First-principles data

Compound  Symmetry  Functional  Remark  ΔH_mix relative to CdTe (F-43m) and CdSe (F-43m) [meV/atom]
tetragonal Cd2TeSe  P-4m2  HSE  doubtful: it includes the strain energy of another functional's geometry  15.68